Simulation summary

- AlGa2Co3 (I4/mmm), ordering with I4/mmm symmetry, 67% of pairs unlike: WC (remark: doubtful: it includes the strain energy of another functional's geometry) energy relative to the P4/mmm ordering 0.397 meV per atom
- C6H14O5 (C2): rVV10 wavenumber of the lowest-lying optical phonon at the Brillouin zone centre (negative if imaginary) 78.66 cm^-1